A thin (110)-oriented layer of indium arsenide (~11 Å thick, outermost As replaced by Sb) was studied in r2SCAN, where its ionization energy equals 4.66 eV.

Within SevenNet-0 (machine-learned potential), the (001) surface of rutile HfO2 (space group P42/mnm) (4.9 Å film) is found to have a surface energy of 2.20 J/m2.

A Cu-on-Co substitution in orthorhombic cobalt ditelluride (space group Pnnm, no. 58) (1 out of 8) was studied in LDA (remark: doubtful: it includes the strain energy of another functional's geometry), where its substitution energy equals 0.44 eV.

Within PBE, a Bi-on-Hf substitution in HfSiC2 (space group R3m, no. 160) (ε_biaxial = +2.25%, strain plane (0001) in the ordered-cell basis, doping level 1/7) (remark: doubtful: the moment doesn't fit the electron count, so bands are partly filled on this k-mesh) is found to have a net spin moment of the cell of 0.553 μB and a largest spin moment on one atom of 0.038 μB.